Calculated properties

Calculations on RuRh2Ag (P3m1) with MACE-MPA-0 (machine-learned potential) yield an elastic constant C44 of 55.08 GPa, a Voigt-Reuss-Hill Poisson ratio ν_VRH of 0.316, a longitudinal sound speed in the polycrystalline material of 5.101 km s⁻¹, a vt (polycrystal) of 2.645 km s⁻¹ and a Debye characteristic temperature from elastic data of 358.5 K.
With PET-OMAD-S (machine-learned potential), we obtain for Ag5Cu3 (P4/mmm) an elastic constant C44 of 61.74 GPa, a Voigt-Reuss-Hill Poisson ratio ν_VRH of 0.356, a longitudinal sound speed in the polycrystalline material of 4.180 km s⁻¹, a vt (polycrystal) of 1.978 km s⁻¹ and a Debye characteristic temperature from elastic data of 270.7 K.
Calculations on Hg2AgAlTe4 (I-42m) with PET-OMAD-S (machine-learned potential) yield an elastic constant C44 of 20.41 GPa, a Voigt-Reuss-Hill Poisson ratio ν_VRH of 0.352, a longitudinal sound speed in the polycrystalline material of 3.072 km s⁻¹, a vt (polycrystal) of 1.466 km s⁻¹ and a Debye characteristic temperature from elastic data of 154.2 K.
With MACE-MPA-0 (machine-learned potential), we obtain for HgZn3S2Te2 (P3m1) an elastic constant C44 of 10.39 GPa, a Voigt-Reuss-Hill Poisson ratio ν_VRH of 0.378, a longitudinal sound speed in the polycrystalline material of 3.136 km s⁻¹, a vt (polycrystal) of 1.389 km s⁻¹ and a Debye characteristic temperature from elastic data of 156.8 K.
With SevenNet-l3i5 (machine-learned potential), we obtain for ZrCdGa2 (P4/mmm) an elastic constant C44 of 18.02 GPa, a Voigt-Reuss-Hill Poisson ratio ν_VRH of 0.401, a longitudinal sound speed in the polycrystalline material of 3.948 km s⁻¹, a vt (polycrystal) of 1.608 km s⁻¹ and a Debye characteristic temperature from elastic data of 204.6 K.
Calculations on Ta5Pd2 (I4/mmm) with MACE-MPA-0 (machine-learned potential) yield an elastic constant C44 of 73.62 GPa, a Voigt-Reuss-Hill Poisson ratio ν_VRH of 0.356, a longitudinal sound speed in the polycrystalline material of 4.285 km s⁻¹, a vt (polycrystal) of 2.027 km s⁻¹ and a Debye characteristic temperature from elastic data of 262.6 K.
Calculations on Au4Cu3 (I4/mmm) with SevenNet-l3i5 (machine-learned potential) yield an elastic constant C44 of 34.61 GPa, a Voigt-Reuss-Hill Poisson ratio ν_VRH of 0.449, a longitudinal sound speed in the polycrystalline material of 3.148 km s⁻¹, a vt (polycrystal) of 0.958 km s⁻¹ and a Debye characteristic temperature from elastic data of 130.4 K.
With HSE06, we obtain for RbGaIn2Cl6 (R3) an elastic constant C44 of -0.84 GPa.
With PET-OMat-S (machine-learned potential), we obtain for NaLaSSe (R3m) an elastic constant C44 of 16.07 GPa, a Voigt-Reuss-Hill Poisson ratio ν_VRH of 0.256, a longitudinal sound speed in the polycrystalline material of 3.849 km s⁻¹, a vt (polycrystal) of 2.206 km s⁻¹ and a Debye characteristic temperature from elastic data of 242.1 K.
Calculations on Ge3Sn2Se4Te (R3m) with PET-OMAD-S (machine-learned potential) yield an elastic constant C44 of 23.98 GPa, a Voigt-Reuss-Hill Poisson ratio ν_VRH of 0.304, a longitudinal sound speed in the polycrystalline material of 3.294 km s⁻¹, a vt (polycrystal) of 1.747 km s⁻¹ and a Debye characteristic temperature from elastic data of 200.3 K.
With MACE-MPA-0 (machine-learned potential), we obtain for YCd2SbO6 (R3) an elastic constant C44 of 62.08 GPa, a Voigt-Reuss-Hill Poisson ratio ν_VRH of 0.315, a longitudinal sound speed in the polycrystalline material of 5.806 km s⁻¹, a vt (polycrystal) of 3.019 km s⁻¹ and a Debye characteristic temperature from elastic data of 421.0 K.
Calculations on LaRh2Si2C (I4/mmm) with MACE-MPA-0 (machine-learned potential) yield an elastic constant C44 of 52.25 GPa, a Voigt-Reuss-Hill Poisson ratio ν_VRH of 0.321, a longitudinal sound speed in the polycrystalline material of 5.780 km s⁻¹, a vt (polycrystal) of 2.965 km s⁻¹ and a Debye characteristic temperature from elastic data of 388.9 K.
Calculations on RuNi2Cu (P-6m2) with MACE-MPA-0 (machine-learned potential) yield an elastic constant C44 of 68.75 GPa, a Voigt-Reuss-Hill Poisson ratio ν_VRH of 0.308, a longitudinal sound speed in the polycrystalline material of 5.488 km s⁻¹, a vt (polycrystal) of 2.891 km s⁻¹ and a Debye characteristic temperature from elastic data of 420.0 K.
Calculations on Ti4C2SbTe (P-6m2) with PET-OMat-S (machine-learned potential) yield an elastic constant C44 of 93.52 GPa, a Voigt-Reuss-Hill Poisson ratio ν_VRH of 0.244, a longitudinal sound speed in the polycrystalline material of 6.204 km s⁻¹, a vt (polycrystal) of 3.609 km s⁻¹ and a Debye characteristic temperature from elastic data of 481.9 K.
Calculations on Ga3AlB3N7 (R3m) with PET-OMAD-S (machine-learned potential) yield an elastic constant C44 of 118.5 GPa, a Voigt-Reuss-Hill Poisson ratio ν_VRH of 0.285, a Vickers hardness (empirical model) of 17.61 GPa, a longitudinal sound speed in the polycrystalline material of 8.896 km s⁻¹, a vt (polycrystal) of 4.875 km s⁻¹ and a Debye characteristic temperature from elastic data of 782.0 K.
Calculations on Mg2In3AlO8 (R-3m) with PET-OMAD-S (machine-learned potential) yield an elastic constant C44 of 56.91 GPa, a Voigt-Reuss-Hill Poisson ratio ν_VRH of 0.330, a longitudinal sound speed in the polycrystalline material of 6.353 km s⁻¹, a vt (polycrystal) of 3.200 km s⁻¹ and a Debye characteristic temperature from elastic data of 466.5 K.